First-principles data

## CsHBrI (space group Pm)
GGA-PBEsol results
remark: doubtful
reciprocal of the direction-averaged inverse hole effective mass: 0.686 mₑ

## TaSrNO2 (space group P4mm)
mBJ results
reciprocal of the direction-averaged inverse hole effective mass: 1.496 mₑ